Simulation summary

r²SCAN run on tetragonal ZrNbPd12Sb2 (I4/mmm, tetragonal), +0.8% uniaxial strain parallel to [100] finished: c-axis lattice parameter = 7.903 Å, D_calc = 11.06 g/cm3, mean distance to the closest neighbouring atom = 2.781 Å, smallest first-neighbour distance of zirconium = 2.798 Å, d_max from Zr to its first coordination shell = 2.856 Å, average strain perpendicular to the loading direction = -0.297 %
HSE run on trigonal InAl5NSb5 (P3m1, trigonal) (remark: doubtful: it includes the strain energy of another functional's geometry) finished: formation enthalpy = -0.09 eV/atom